Calculations on a free-standing (100) film of 2 cation layers cut from antipolar orthorhombic (Pbca) HfO2 (indexed on a 10.0 × 5.2 × 5.0 Å cell, bare) with r2SCAN+rVV10 (remark: this method missed its lab check) yield a change from the bulk in the spacing between cation layers 1 and 2 (counted from the surface, mean of both faces) of -7.3 %.

Calculations on a freestanding (001)-oriented ZrO₂ thin film 6 cation layers thick, cut from the ferroelectric orthorhombic Pca2_1 phase (polar axis c, 1×2 cell, with 1 × (F⁻ added on the positive face and O replaced by F on the negative face) per 53 Å² cell) with r2SCAN+rVV10 (remark: not checked against measurements) yield a change from the bulk in the spacing between cation layers 1 and 2 (counted from the polarization's positive face) of -2.4 %, a change from the bulk in the spacing between cation layers 2 and 3 (counted from the polarization's positive face) of 1.8 %, a change from the bulk in the spacing between cation layers 3 and 4 (counted from the polarization's positive face) of 0.3 %, a change from the bulk in the spacing between cation layers 4 and 5 (counted from the polarization's positive face) of 1.8 % and a change from the bulk in the spacing between cation layers 5 and 6 (counted from the polarization's positive face) of 0.5 %.

With r2SCAN+rVV10, we obtain for a freestanding (001)-oriented Hf₀.₅Zr₀.₅O₂ thin film 8 cation layers thick, cut from the ferroelectric orthorhombic Pca2_1 phase (polar axis c, Hf and Zr in alternate planes, with 2 × (O replaced by 2 F) on each face per 26 Å² cell, faces named by its polarization as cut) (remark: not checked against measurements; the film left that phase as it relaxed, and what it became depends on the search) a change from the bulk in the spacing between cation layers 1 and 2 (counted from the polarization's positive face) of 11.5 %, a change from the bulk in the spacing between cation layers 2 and 3 (counted from the polarization's positive face) of -8.2 %, a change from the bulk in the spacing between cation layers 3 and 4 (counted from the polarization's positive face) of 11.8 %, a change from the bulk in the spacing between cation layers 4 and 5 (counted from the polarization's positive face) of -8.5 %, a change from the bulk in the spacing between cation layers 5 and 6 (counted from the polarization's positive face) of 11.9 % and a change from the bulk in the spacing between cation layers 6 and 7 (counted from the polarization's positive face) of -8.2 %.